Computed values

[r2SCAN meta-GGA] (NO2)2Zr4(NO3)(PO4)2(OH)F10 [P1]: ΔH_f = -2.38 eV/atom
[r2SCAN meta-GGA] La3SrSbSe4 [P2_1/m]: ΔH_f = -2.14 eV/atom
[r2SCAN+U] TlFeO4C [Pca2_1]: ΔH_f = -1.46 eV/atom
[r2SCANh] TiCu2O3 [C2/m]: ΔH_f = -1.89 eV/atom